Computed values

Q: What does r2SCAN+rVV10 give for BaGaSb (P3m1, no. 156)?
A: The mean Bader charge (Ba) is 1.23 e, the mean Bader charge (Ga) is -0.22 e and the mean Bader charge (Sb) is -1.01 e.

Q: What does r2SCAN+rVV10 give for ZrTe$_3$ (Cmcm, no. 63)?
A: The mean Bader charge (Zr) is 1.71 e and the mean Bader charge (Te) is -0.57 e.

Task: estimate the r2SCAN result for AgSe (P-1, no. 2).
Answer: mean Bader charge (Ag) 0.29 e and mean Bader charge (Se) -0.29 e

Task: estimate the r2SCAN+rVV10 result for NbTcS$_4$ (Pm, no. 6).
Answer: mean Bader charge (Nb) 1.73 e, mean Bader charge (Tc) 0.91 e and mean Bader charge (S) -0.66 e